First-principles data

Within DFT (r2SCAN), V2TiZrO8 (P1) is found to have a mean distance from Ti to its 7 nearest neighbours of 2.137 Å.